α-quartz germanium(IV) oxide; GGA-PBEsol; bulk modulus B 38 GPa [experiment: bulk modulus 26.5 GPa (quartz structure, isothermal, fitted pressure derivative 16.8, static compression)]
RhAg8 (space group I4/mmm); GGA-PBEsol; bulk modulus B 132 GPa
monoclinic BaCuSe₃Y (space group P2₁/m, No. 11); PET-OMat-S (machine-learned potential); bulk modulus B 43 GPa
Cd2Hg4Zn6Te3Se9 (space group Fmm2); MACE-MPA-0 (machine-learned potential); bulk modulus B 45 GPa
CsNa2H3 (space group Immm); SevenNet-l3i5 (machine-learned potential); bulk modulus B 19 GPa
cubic AgAu₃Bi₄Sr₄ (space group P4̄3m, No. 215); AM05; bulk modulus B 50 GPa
Y2CuAgSe4 (space group Pm); r²SCAN; bulk modulus B 54 GPa
triclinic C₄HfNbTaTi (space group P1̄, No. 2); MACE-MPA-0 (machine-learned potential); bulk modulus B 305 GPa
tetragonal GaIn₄Pt (space group P4/mmm, No. 123); GGA-PBEsol; bulk modulus B 68 GPa
tetragonal Ag₁₀HfTi (space group I4/mmm, No. 139); GGA-PBEsol; bulk modulus B 120 GPa
monoclinic AsP₂Sr (space group Cm, No. 8); MACE-MPA-0 (machine-learned potential); bulk modulus B 48 GPa
trigonal CoNi₂Si₄V₂ (space group P3m1, No. 156); GGA-PBEsol; bulk modulus B 179 GPa
LiTlSSe (space group I212121); MACE-MPA-0 (machine-learned potential); bulk modulus B 27 GPa
orthorhombic InS₂Se₂Ta₂ (space group Imm2, No. 44); GGA-PBEsol; bulk modulus B 50 GPa
Pt3Au (space group Pm-3m); EAM (force field); bulk modulus B 173 GPa
trigonal AlMoN₂ (space group P3m1, No. 156); GGA-PBEsol; bulk modulus B 226 GPa
Mn4Fe7RhSi4 (space group P-43m); PET-OMat-S (machine-learned potential); bulk modulus B 259 GPa
tetragonal LaSiZn₃ (space group I4mm, No. 107); MACE-MPA-0 (machine-learned potential); bulk modulus B 75 GPa
Y6PSe3S2 (space group C2/m); PET-OMat-S (machine-learned potential); bulk modulus B 78 GPa
Mg3La2Zn3 (space group R3m); PET-OMAD-S (machine-learned potential); bulk modulus B 46 GPa
In5PAs2Sb2 (space group I-4m2); GGA-PBEsol; bulk modulus B 52 GPa
orthorhombic KLi₂Sb (space group Pmmn, No. 59); AM05; bulk modulus B 16 GPa
cubic Cl₆CsFrTe (space group F4̄3m, No. 216); PET-MAD-S 1.6 (machine-learned potential); bulk modulus B 15 GPa
trigonal Al₇InP₈ (space group P3̄m1, No. 164); PET-OMat-S (machine-learned potential); bulk modulus B 93 GPa